At the GGA-PBEsol level, the cesium titanium oxide Cs₂Ti₂O₅ (space group #12) shows a heat of formation of -2.73 eV/atom.
According to optB88-vdW, Ta2W4Mo (space group R-3m) (remark: doubtful: it includes the strain energy of another functional's geometry) has a heat of formation of -0.12 eV/atom.
According to r2SCAN+rVV10, intermetallic Ta₂Pt (space group #140) has a heat of formation of -0.47 eV/atom.
At the GGA-PBEsol level, TaPt (space group P4/nmm) shows a heat of formation of -0.62 eV/atom.